Calculated properties

| formula | space group | system | functional | remark | result |
|---|---|---|---|---|---|
| monoclinic BaSnNb₂O₈ | #12 | - | r2SCAN+rVV10 | - | formation energy -2.71 eV per atom |
| rhombohedral InBiTe₂ | #160 | substitutional Cd impurity at the In site (Cd_In), 1 in 7 | DFT-LDA | - | substitution energy 0.41 eV |
| MgZn3O4 | I4/mmm | (100) surface, 10.6 Å film | HSE06 hybrid DFT | - | ionization potential 5.63 eV |
| monoclinic VMoPt₄Si₆ | #6 | neutral vanadium-on-Pt antisite defect (site 3 of 4), 24-atom cell, from the pure elements | HSE06 hybrid DFT | doubtful: it includes the strain energy of another functional's geometry | formation energy 2.10 eV |
| hexagonal LaRhIn (101̄0) surface | #189 | 19.6 Å film | r2SCAN+D3(BJ) | - | density of states within about 0.2 eV of the Fermi level 0.685 states/eV per atom |
| rhombohedral Ca₂Pd₃Sn₂ | #160 | neutral Ca monovacancy (V_Ca) (13-fold site), 28-atom cell | HSE12 | doubtful: the cell, or its vacuum, may be too small for this result | density of states within about 0.4 eV of the Fermi level 0.386 states/eV per atom |
| monoclinic Tl₂TeCl₂Br₄ | #12 | - | PET-MAD-S 1.6 (machine-learned potential) | - | formation energy -0.89 eV per atom |
| tetragonal LaRhGa₃ | #107 | neutral La-on-Ga antisite defect (La_Ga) (5-fold site), 25-atom cell, from the pure elements | r2SCAN meta-GGA | - | formation energy 1.20 eV |
| yttrium oxide | - | slab model of the (001) surface, about 13 Å thick, with Gd for the outermost Y | HSE06 hybrid DFT | - | net magnetic moment 0.70 μB per atom |
| cubic TaNi₂Al | #225 | - | DFT (PBEsol) | - | formation energy -0.47 eV per atom |
| rhombohedral Ni₃O₈ | #148 | substitutional N impurity at the O site (N_O) (4-fold site), 1 in 24 | HSE06 hybrid DFT | not the ground state | density of states within about 0.4 eV of the Fermi level 0.144 states/eV per atom; spin polarisation near the Fermi level 100 %; net spin moment of the cell 11 μB; largest spin moment on one atom 1.560 μB |
| monoclinic CoNi₂Au₃Sn₆ (100) surface | #12 | 12.7 Å film | HSE06 hybrid DFT | - | work function 4.60 eV |
| α′-Ag₃In | #221 | substitutional Ge impurity at the Ag site (Ge_Ag), 1 in 24 | r2SCAN+D3(BJ) | - | density of states within about 0.4 eV of the Fermi level 0.288 states/eV per atom |
| Au4Cu4In | I4/m | (100) surface, 12.1 Å film | r2SCAN meta-GGA | - | work function 4.79 eV |
| NiTi2O5 | Cmcm | (001) surface, 4.9 Å film | LDA+U | - | ionization potential 5.70 eV |
| cubic TaIrCo₄ | #216 | neutral Ir monovacancy (V_Ir), 24-atom cell | HISS | doubtful: the run may have ended in a false, metastable or unconverged electronic or spin state | density of states within about 0.4 eV of the Fermi level 0.334 states/eV per atom; spin polarisation near the Fermi level -14.63 %; net spin moment of the cell 29.28 μB |
| rhombohedral Ba₂LaTaO₆ | #148 | - | HSE06 hybrid DFT | - | calculated widest gap near the Fermi level 5.148 eV; calculated gap between filled and empty levels 5.148 eV |
| monoclinic Na₂Cu₂ZrS₄ (001) surface | #12 | 6.5 Å film | HSE12s | - | ionization potential 3.34 eV |
| monoclinic Nb₄Se₃S₃ | #6 | - | DFT-LDA | - | calculated band gap 0.00 eV |
| orthorhombic Y₂Au₃Ga₄Al | #21 | substitutional Hf impurity at the Y site (Hf_Y), 1 in 6 | DFT (PBEsol) | - | density of states within about 0.4 eV of the Fermi level 0.358 states/eV per atom |
| rhombohedral RhPt₂Al₄ (0001) surface | #166 | 13.7 Å film | optB88-vdW | doubtful: it includes the strain energy of another functional's geometry | surface energy 1.54 J/m² |
| La₃B₂N₄ | - | slab model of the (100) surface, about 7 Å thick, with Ce for the outermost La | r2SCAN meta-GGA | - | density of states within about 0.2 eV of the Fermi level 0.283 states/eV per atom; spin polarisation near the Fermi level 41.66 %; largest spin moment on one atom 0.682 μB |
| trigonal TaNbW₄ (112̄0) surface | #164 | 9.0 Å film | r2SCAN meta-GGA | - | density of states within about 0.2 eV of the Fermi level 0.661 states/eV per atom |
| monoclinic BeHg₄Te₅ | #8 | - | PET-MAD-S 1.6 (machine-learned potential) | - | formation energy -0.25 eV per atom |
| tetragonal SrY₂F₈ | #123 | substitutional Cl impurity at the F site (Cl_F), 1 in 24 | B3PW91 | - | calculated widest gap near the Fermi level 7.970 eV; calculated gap between filled and empty levels 7.970 eV |
| tetragonal CaPtN | #131 | neutral N monovacancy (V_N), 24-atom cell, from the pure elements | r2SCAN meta-GGA | doubtful | formation energy 1.38 eV |
| modified spinel magnesium orthosilicate | - | substitutional Ti impurity at the Mg site (Ti_Mg) (site 1 of 3), 1 in 8 | DD-RSH-CAM | - | calculated gap between filled and empty levels 4.740 eV; net spin moment of the cell 2 μB; largest spin moment on one atom 1.463 μB |
| Ca2VO3 | Immm | neutral O vacancy (site 1 of 2), 36-atom cell | r2SCAN+D3(BJ) | - | net spin moment of the cell 0.000 μB; largest spin moment on one atom 2.439 μB |
| A15 Nb3Pt | Pm-3n | Cu substituting for Pt, 1 in 8 | r2SCAN meta-GGA | - | density of states within about 0.4 eV of the Fermi level 1.007 states/eV per atom |
| rhombohedral La₂Sc₃ (112̄0) surface | #166 | 3.4 Å film | HSEsol | - | density of states within about 0.2 eV of the Fermi level 1.848 states/eV per atom |
| cubic IrRhZnSn (110) surface | #216 | 4.4 Å film | r2SCAN+SOC | doubtful: it includes the strain energy of another functional's geometry | surface energy 1.44 J/m² |
| tetragonal CaFe₂Si₂ (101) surface | #139 | 3.6 Å film | DFT-LDA | - | work function 4.71 eV |